Relaxed structures from a DFT study of interstitial O near the interface of SiO2 on Si(001) (model 2)

They can include metastable forms and reference structures, such as a clean host or a free molecule. Learned potentials proposed many of the starting structures, and made any amorphous part.

A periodic cell (H12O169Si334), relaxed in HSE06:
515
Lattice="12.1738 12.1738 0 -12.1738 12.1738 0 0.0833 -0.0539 29.9199" pbc="T T T"
H -0.064 8.158 0.073
H -0.078 20.331 0.072
Si -3.118 6.941 0.224
Si -3.129 19.115 0.238
Si -5.142 10.741 0.55
Si 7.03 10.743 0.556
Si 4.108 5.252 0.687
O -4.33 7.922 0.688
O 7.833 7.922 0.7
Si 4.111 17.425 0.683
Si -11.242 12.577 0.839
Si 0.934 12.576 0.836
O -3.569 5.568 0.948
O -3.578 17.741 0.958
Si -2.122 3.006 1.109
O 3.896 6.8 1.092
Si -1.023 7.747 1.11
Si -2.12 15.181 1.115
O 3.893 18.973 1.087
Si -1.03 19.921 1.116
Si 0.011 4.096 1.236
O -10.13 11.426 1.172
O 2.046 11.427 1.172
H -8.645 13.396 1.168
H 3.526 13.397 1.172
Si -7.258 13.925 1.244
Si 4.913 13.927 1.247
Si 0.014 16.272 1.238
Si -1.26 11.637 1.288
Si 10.911 11.637 1.286
O 2.988 9.1 1.908
O 2.986 21.272 1.906
Si -4.859 8.841 1.956
Si 7.311 8.846 1.967
Si -6.018 12.219 2.226
Si 6.154 12.222 2.23
Si 1.128 2.336 2.308
Si -3.438 4.59 2.253
Si 1.13 14.51 2.308
Si -3.44 16.761 2.261
Si 3.545 7.654 2.437
Si -7.432 15.929 2.382
Si 4.742 15.931 2.382
Si 3.545 19.826 2.433
Si -0.127 6.066 2.482
Si -1.178 9.647 2.486
Si -9.659 10.561 2.474
Si 2.515 10.563 2.475
Si -2.25 13.321 2.502
Si 9.923 13.322 2.5
Si -0.128 18.241 2.485
Si -1.181 21.822 2.488
Si -6.584 8.008 3.523
Si 5.587 8.01 3.531
Si 6.738 16.447 3.549
Si -3.143 9.19 3.633
Si 9.03 9.191 3.639
Si -7.816 11.496 3.624
Si 4.357 11.497 3.628
Si -4.243 12.834 3.65
Si -5.438 16.445 3.553
Si 2.956 3.004 3.685
Si 1.792 6.677 3.714
Si 7.932 12.835 3.651
Si 2.957 15.18 3.686
Si 1.794 18.851 3.714
Si -1.903 5.46 3.839
Si 0.637 10.22 3.843
Si -1.902 17.633 3.842
Si 0.637 22.393 3.844
Si -0.527 1.815 3.886
Si -0.525 13.989 3.887
Si -6.043 6.128 4.904
Si 6.129 6.128 4.908
Si -7.234 9.718 5.028
Si 4.938 9.721 5.035
Si -3.683 10.995 5.028
Si 8.492 10.997 5.031
Si -8.496 13.339 4.978
Si 3.679 13.341 4.982
Si -4.867 14.651 5.001
Si 7.309 14.653 5
Si 2.39 4.837 5.055
Si -2.538 7.355 5.054
Si 0.048 12.107 5.136
Si 2.391 17.012 5.056
Si -2.538 19.527 5.057
Si 0.048 24.28 5.137
Si -1.202 3.656 5.169
Si 1.221 8.428 5.18
Si -1.202 15.83 5.17
Si 1.224 20.601 5.181
Si 4.288 5.482 6.312
Si 4.291 17.656 6.311
Si -4.32 6.708 6.41
Si -0.676 7.89 6.44
Si -9.068 9.095 6.412
Si 3.101 9.098 6.413
Si -5.471 10.364 6.412
Si 6.704 10.366 6.416
Si -1.839 11.542 6.408
Si 10.336 11.541 6.41
Si -10.279 12.739 6.42
Si 1.894 12.741 6.421
Si -6.69 14.006 6.354
Si 5.487 14.009 6.355
Si -3.064 15.209 6.432
Si 9.111 15.209 6.432
Si -4.32 18.88 6.414
Si -0.674 20.061 6.44
Si 0.618 4.274 6.492
Si 0.618 16.448 6.492
Si 3.678 7.274 7.748
Si -6.082 12.191 7.74
Si 6.095 12.194 7.742
Si -7.294 15.836 7.716
Si 4.883 15.839 7.717
Si 1.252 2.4 7.771
Si -3.673 4.878 7.764
Si -0.033 6.092 7.821
Si -4.899 8.535 7.77
Si 7.277 8.534 7.774
Si -1.24 9.732 7.784
Si -9.69 10.923 7.776
Si 2.478 10.926 7.778
Si -2.436 13.37 7.762
Si 9.738 13.369 7.764
Si 1.251 14.576 7.773
Si -3.675 17.049 7.767
Si -0.031 18.265 7.822
Si 3.684 19.447 7.75
Si -1.237 21.903 7.783
Si -0.589 1.781 9.114
Si 3.067 3.041 9.114
Si 1.831 6.721 9.121
Si -6.706 7.92 9.139
Si 5.461 7.923 9.132
Si -3.072 9.126 9.123
Si 9.108 9.123 9.126
Si 0.613 10.341 9.114
Si -7.882 11.576 9.122
Si 4.29 11.582 9.118
Si -4.255 12.763 9.105
Si 7.921 12.762 9.112
Si -0.592 13.958 9.115
Si 3.069 15.219 9.113
Si -5.49 16.427 9.123
Si 6.689 16.432 9.123
Si 1.835 18.892 9.12
Si 0.621 22.508 9.111
Si -1.858 5.465 9.153
Si -1.857 17.637 9.155
Si -1.231 3.601 10.456
Si 2.44 4.878 10.45
Si -6.068 6.103 10.481
Si 6.095 6.103 10.47
Si -2.455 7.323 10.482
Si 1.219 8.544 10.5
Si -7.301 9.763 10.49
Si 4.868 9.767 10.482
Si -3.655 10.955 10.484
Si 8.527 10.95 10.489
Si 0.012 12.144 10.507
Si -8.506 13.382 10.49
Si 3.667 13.387 10.487
Si -4.885 14.567 10.457
Si 7.293 14.574 10.456
Si -1.231 15.777 10.46
Si 2.446 17.054 10.453
Si -2.45 19.493 10.487
Si 1.228 20.713 10.501
Si 0.019 24.309 10.5
Si 0.597 4.256 11.775
Si 4.27 5.489 11.808
Si -0.643 7.951 11.838
Si 3.038 9.206 11.85
Si -5.478 10.377 11.843
Si 6.692 10.375 11.834
Si -3.061 15.14 11.806
Si 9.12 15.135 11.808
Si 0.603 16.431 11.777
Si 4.276 17.664 11.814
Si -4.269 18.905 11.844
Si -0.629 20.115 11.841
Si -4.254 6.729 11.86
Si -9.128 9.193 11.859
Si -1.826 11.52 11.863
Si 10.366 11.51 11.864
Si -10.319 12.739 11.861
Si 1.853 12.753 11.862
Si -6.684 13.968 11.858
Si 5.489 13.981 11.85
Si 1.239 2.44 13.114
Si -3.656 4.818 13.095
Si -0.07 6.079 13.104
Si 3.674 7.352 13.113
Si 1.246 14.625 13.127
Si -3.679 17 13.081
Si -0.05 18.248 13.116
Si 3.689 19.519 13.133
Si -4.819 8.607 13.214
Si 7.339 8.6 13.203
Si 6.042 12.148 13.239
Si -2.477 13.323 13.211
Si 9.712 13.313 13.207
Si -7.261 15.837 13.157
Si 4.91 15.839 13.166
Si -1.208 9.738 13.301
Si -9.746 10.948 13.336
Si 2.426 10.963 13.331
Si -6.143 12.135 13.264
Si -1.192 21.898 13.303
Si 1.772 6.775 14.333
Si -0.574 1.8 14.443
Si 3.081 3.033 14.449
Si -0.582 13.985 14.434
Si -1.903 17.599 14.442
Si 1.798 18.923 14.363
Si -1.881 5.404 14.474
Si -6.653 7.968 14.501
Si 5.493 7.976 14.49
Si 3.082 15.227 14.479
Si 6.752 16.435 14.52
Si -5.436 16.456 14.526
Si -4.318 12.714 14.609
Si 7.872 12.689 14.591
Si -3.037 9.172 14.697
Si 9.132 9.17 14.672
Si 0.579 10.377 14.733
Si -7.914 11.505 14.742
Si 4.271 11.547 14.709
Si 0.6 22.514 14.748
Si 2.55 4.998 15.584
Si 2.544 17.168 15.665
Si -1.145 3.592 15.814
Si -5.807 6.207 15.79
Si -2.76 7.107 15.848
Si 7.419 14.615 15.849
Si -1.209 15.782 15.766
Si -5.808 18.4 15.809
Si -2.762 19.297 15.828
Si 1.129 8.39 15.929
Si -8.532 13.468 15.939
Si 3.671 13.482 15.942
Si -4.799 14.639 15.876
Si -0.033 0.132 15.987
Si -0.027 12.34 15.997
Si 1.158 20.524 15.964
Si -7.314 9.574 16.108
Si 4.86 9.638 16.057
Si -3.687 10.996 16.148
Si 8.478 10.964 16.139
O -4.295 6.657 16.409
O -4.293 18.856 16.405
Si 4.165 6.191 16.857
Si 0.611 16.672 16.924
Si 0.712 4.489 16.961
Si 4.237 18.205 16.994
Si -0.673 7.275 17.105
Si -0.699 19.468 17.106
Si 3.191 8.347 17.183
Si 10.102 12.421 17.219
Si -2.07 12.461 17.232
Si -6.663 14.193 17.201
Si 5.578 14.153 17.187
Si -2.827 14.787 17.184
Si 9.374 14.757 17.187
Si -10.403 13.072 17.321
Si 1.795 13.112 17.319
Si 3.213 20.389 17.273
Si 6.734 9.919 17.521
Si -5.432 9.99 17.539
O 0.008 5.858 17.555
O -0.058 18.037 17.567
O -6.99 15.549 18.051
O 5.333 15.493 18.074
H -10.012 11.936 18.192
H 2.161 11.992 18.22
O 6.022 12.986 18.217
O 3.797 5.58 18.342
O -6.225 13.07 18.281
O -0.849 8.035 18.517
Si 1.47 15.2 18.486
O -0.898 20.241 18.509
Si 1.453 2.94 18.56
O -3.03 15.548 18.649
O -3.037 3.315 18.661
Si 4.29 16.578 18.667
O 3.033 8.484 18.823
O 2.986 20.669 18.88
Si 4.196 4.181 19.034
Si -6.177 11.638 19.014
Si 6.032 11.578 18.996
O 2.906 15.797 18.993
O -2.218 10.156 19.131
O 9.887 10.151 19.183
O 2.873 3.303 19.317
Si 7.208 8.288 19.325
O -3.346 7.877 19.433
Si -4.894 8.431 19.361
Si 10.486 11.638 19.381
Si -1.671 11.655 19.384
O -3.387 20.017 19.442
O 6.259 6.951 19.461
O -5.927 7.169 19.513
Si -1.917 8.636 19.539
O -7.653 11.357 19.625
O 4.552 11.351 19.616
Si -1.972 20.799 19.552
O 0.314 2.91 19.715
O -0.107 11.698 19.847
O 0.506 15.143 19.785
O -0.121 23.84 19.843
O 4.888 17.129 20.061
O -5.126 11.727 20.246
O 7.088 11.659 20.226
Si -3.238 15.381 20.252
Si 8.869 15.359 20.257
Si 2.975 8.25 20.428
O -7.201 16.867 20.351
H 6.89 9.1 20.523
O 7.855 14.134 20.522
O -4.256 14.16 20.511
Si 2.919 20.485 20.488
H -5.105 9.254 20.572
O -2.534 12.217 20.634
O 9.65 12.264 20.618
Si 5.374 18.551 20.645
Si 5.4 6.239 20.67
O 2.347 12.118 20.786
O -9.86 12.187 20.787
O 4.075 7.15 20.927
O 1.466 7.878 20.888
O -1.823 15.028 20.937
O 1.42 20.07 20.929
O -1.919 2.883 21.026
O -3.973 4.489 20.953
O -1.172 8.651 20.96
Si 3.678 11.198 20.959
Si -8.538 11.257 20.967
Si -4.05 12.642 21.017
Si 8.117 12.617 21.01
O -3.873 16.667 21.007
O 4.052 19.43 20.991
O -1.228 20.794 20.974
Si -0.327 2.746 21.183
O 3.311 9.646 21.159
O -8.955 9.723 21.194
Si -11.436 12.098 21.159
Si 0.773 12.089 21.161
Si -0.239 14.929 21.189
O 0.165 1.314 21.739
Si 0.06 7.895 21.691
O 0.238 13.493 21.745
Si 0.008 20.068 21.721
O -0.436 6.366 21.797
O -0.461 18.532 21.832
O -5.875 6 21.929
O -5.795 18.192 21.956
O 0.135 3.85 22.249
O 4.548 11.648 22.235
O -7.65 11.701 22.231
O 0.632 10.981 22.296
O 0.133 16.018 22.303
Si -4.787 16.967 22.328
Si 7.322 16.961 22.295
O 0.627 23.16 22.294
H -4.228 12.506 22.464
H 7.942 12.46 22.455
O 6.564 15.596 22.748
O -5.546 15.597 22.769
Si -0.162 5.27 22.935
Si -0.153 17.446 22.971
O 0.163 8.618 23.147
O 0.111 20.807 23.168
O -3.929 5.209 23.563
Si 0.06 10.184 23.556
O -3.887 17.394 23.609
Si 0.048 22.379 23.562
O 1.143 5.753 23.729
O -7.17 13.731 23.726
O 4.983 13.712 23.714
O 1.165 17.946 23.733
O -1.455 10.699 23.81
O 10.713 10.739 23.813
Si 4.607 12.15 23.762
Si -7.565 12.174 23.765
O -1.369 5.273 23.991
Si -6.045 14.813 24.093
Si 6.098 14.804 24.081
O -1.331 17.451 24.057
O 3.16 11.903 24.437
O -9.008 11.928 24.451
Si -2.759 4.787 24.607
O -6.448 11.375 24.599
O 5.723 11.377 24.622
Si -2.725 16.95 24.648
O -2.637 3.178 24.758
O -3.962 10.612 24.784
O 8.21 10.618 24.796
O -4.835 14.034 24.849
O 7.322 14.038 24.828
O -2.609 15.337 24.759
O 0.983 10.471 24.86
O 0.984 22.665 24.856
O 3.221 5.212 25.039
O 5.593 6.341 24.963
O -5.85 8.861 24.965
O 6.327 8.862 24.972
Si -2.444 11.073 25.034
Si 9.724 11.092 25.041
O 3.234 17.414 25.049
O 5.624 18.502 24.969
O -6.71 15.902 25.071
O 5.442 15.888 25.069
Si 1.637 5.392 25.206
O -2.512 12.691 25.219
O 9.646 12.708 25.228
Si 1.65 17.578 25.213
Si -5.446 10.375 25.349
Si 6.728 10.374 25.363
Si 4.733 5.083 25.502
Si -9.784 10.983 25.498
Si 2.39 10.968 25.497
Si -3.329 14.073 25.454
Si 8.82 14.086 25.452
Si 4.743 17.257 25.507
O 0.962 3.973 25.642
O 0.985 16.152 25.64
Si -6.132 7.585 25.893
Si 6.041 7.581 25.893
O -8.864 9.715 25.897
O 3.313 9.705 25.903
O -2.989 5.476 26.06
O -2.963 17.616 26.108
O 1.259 6.616 26.201
O -1.87 10.178 26.248
O 10.312 10.193 26.246
O 1.256 18.795 26.209
O -9.272 14.616 26.561
O 2.909 14.61 26.581
O -4.804 19.389 26.733
Si 1.375 2.904 26.793
O -4.811 7.24 26.754
Si 1.382 15.082 26.795
O 0.442 1.557 26.857
O -7.34 7.89 26.919
O 4.851 7.894 26.938
O -10.043 11.754 26.889
O 2.133 11.751 26.882
O 0.45 13.734 26.852
O -5.518 10.542 26.977
O 6.658 10.536 26.991
O -3.387 14.371 27.037
O 8.753 14.378 27.037
O 4.736 5.138 27.117
O 4.746 17.31 27.122
H -8.558 14.796 27.177
H 3.627 14.816 27.186
Si -3.901 6.019 27.284
Si -8.449 8.988 27.289
Si 3.73 8.983 27.298
Si -3.903 18.179 27.298
O -0.155 8.504 27.512
O -0.162 20.679 27.517
Si 1.084 7.425 27.593
Si -1.046 9.873 27.59
Si 1.081 19.605 27.599
Si -1.05 22.05 27.593
Si -11.277 12.4 27.695
Si 0.9 12.4 27.687
O -4.874 16.966 27.779
O 7.31 16.974 27.77
O 2.424 8.279 27.932
O -0.17 11.207 27.867
O 2.418 20.466 27.931
O -0.17 23.379 27.88
O -6.756 15.075 28.101
O 5.433 15.077 28.104
O 1.171 3.686 28.175
O 1.162 15.867 28.173
Si -6.41 16.664 28.162
Si 5.777 16.666 28.165
O -7.747 10.026 28.329
O 4.42 10.029 28.337
O -6.691 12.45 28.29
O 5.485 12.45 28.295
Si -6.344 10.854 28.363
Si 5.827 10.854 28.373
O -3.032 6.579 28.536
O -2.879 12.322 28.536
O 9.293 12.326 28.531
Si -3.3 13.882 28.556
Si 8.866 13.885 28.555
O -3.048 18.756 28.552
O 0.907 6.273 28.736
O 0.914 18.455 28.744
O -2.162 9.785 28.784
O -2.172 21.962 28.781
Si -6.323 13.83 29.057
Si 5.852 13.83 29.062
O -10.901 12.902 29.19
O 1.274 12.897 29.185
Si 1.303 4.792 29.319
O -4.73 13.969 29.296
O 7.445 13.965 29.312
Si 1.306 16.969 29.32
O -2.323 2.652 29.422
O -2.322 14.823 29.43
Si -2.774 11.086 29.612
Si 9.395 11.09 29.61
O -6.699 17.288 29.614
O 5.484 17.288 29.616
O 2.861 4.747 29.803
O 2.867 16.917 29.795
